Simulation summary

V3W3N4 [P4mm] was studied in r2SCAN, where its atomic volume equals 10.4 Å^3/atom.

Within HSE06, Zr8Ni2AlGa [P422, No. 89] is found to have an atomic volume of 19.5 Å^3/atom.

MgAl2Se4 [I-42m, No. 121] was studied in LDA, where its atomic volume equals 23.9 Å^3/atom.

Within r2SCAN+rVV10, Cd3Zn3Te2S2Se2 [Cm] is found to have an atomic volume of 26.0 Å^3/atom.

Sc8Te [P-62m, No. 189] was studied in PET-OMat-S (machine-learned potential), where its atomic volume equals 24.3 Å^3/atom.

Ce3YRh4P4 [C2] was studied in PBEsol, where its atomic volume equals 18.5 Å^3/atom.

ZrTiN [C2/m] was studied in PET-OMat-S (machine-learned potential), where its atomic volume equals 14.5 Å^3/atom.

LaRh2NiGa4 [R-3m, No. 166] was studied in r2SCAN, where its atomic volume equals 17.0 Å^3/atom.

Within r2SCAN, Al3AsSb2 [P63mc, No. 186] is found to have an atomic volume of 27.2 Å^3/atom.

Within r2SCAN, FeCo2B4 [Immm, No. 71] is found to have an atomic volume of 7.6 Å^3/atom.

Within PBEsol, TaPt2Ni [F222] is found to have an atomic volume of 14.3 Å^3/atom.

MgCd2HgTe4 [R3m, No. 160] was studied in r2SCAN, where its atomic volume equals 34.9 Å^3/atom.

Within r2SCAN, MgZn2Al3Sb3Te3 [Cm, No. 8] is found to have an atomic volume of 29.7 Å^3/atom.

Within r2SCAN, Ru3Co2RhAl6 [Cmmm] is found to have an atomic volume of 12.7 Å^3/atom.

zincblende beryllium sulfide [F-43m, No. 216] was studied in GAM, where its atomic volume equals 14.9 Å^3/atom.

Ru2Rh2Co5Pt [C2/m] was studied in PBEsol, where its atomic volume equals 12.2 Å^3/atom.

Within MACE-MPA-0 (machine-learned potential), AgAu5O4 [C2/m, No. 12] is found to have an atomic volume of 17.4 Å^3/atom.

CuInGeSe4 [C2, No. 5] was studied in PET-OMAD-S (machine-learned potential), where its atomic volume equals 24.9 Å^3/atom.

Ba2SrCaS4 [Cmmm, No. 65] was studied in PBEsol, where its atomic volume equals 28.6 Å^3/atom.

Ge2PtSe2Te2 [C2/m] was studied in HSE06+D3, where its atomic volume equals 25.6 Å^3/atom.

In3Ga2P5 [I-4m2, No. 119] was studied in GFN1-xTB (tight binding), where its atomic volume equals 24.6 Å^3/atom.

Pt2AuZn6 [C2/m, No. 12] was studied in r2SCAN, where its atomic volume equals 14.4 Å^3/atom.

Within PET-OMAD-S+D3(BJ) (machine-learned potential), CoAsO4 [C2/m, No. 12] is found to have an atomic volume of 10.4 Å^3/atom.

Within MACE-MPA-0 (machine-learned potential), AgCuSb [I4/mmm, No. 139] is found to have an atomic volume of 19.3 Å^3/atom.

Within optB88-vdW, spinel FeRh2S4 is found to have an atomic volume of 16.4 Å^3/atom.

Within PBEsol, La2Rh2Ga [Cmce, No. 64] is found to have an atomic volume of 21.2 Å^3/atom.

TaTi2WMo2 [P4/mmm, No. 123] was studied in r2SCAN, where its atomic volume equals 16.1 Å^3/atom.

BaSr2O3 [Immm] was studied in r2SCAN, where its atomic volume equals 18.5 Å^3/atom.

Within PBEsol, MgAg2SiTeS3 [Cm] is found to have an atomic volume of 23.0 Å^3/atom.

Ta2MoCo9 [P-3m1, No. 164] was studied in r2SCAN+rVV10, where its atomic volume equals 11.4 Å^3/atom.

Y8Au4MgInGa2 [P2/m, No. 10] was studied in PET-MAD-S 1.6 (machine-learned potential), where its atomic volume equals 23.8 Å^3/atom.

BaSrScBiO6 [R3, No. 146] was studied in PBEsol, where its atomic volume equals 14.2 Å^3/atom.